Calculated properties

| formula | symmetry | theory | remark | energy of mixing from CsNa2TaS4 and CsNa2TaSe4 in the I-42m structure [meV/atom] |
|---|---|---|---|---|
| CsNa2TaSe3S | Cm | HSE | - | -0.541 |
| CsNa2TaSe2S2 | Fmm2 | B1WC | doubtful: it includes the strain energy of another functional's geometry | -4.273 |